the gas-phase dissociative electron attachment e⁻ + ZnH(SiH3) → ZnH⁻ + SiH3; B2GP-PLYP-D3(BJ)//ωB97X-D3(BJ) (remark: not checked against measurements); minimum energy thermochemically required for the reaction at 0 K 2.17 eV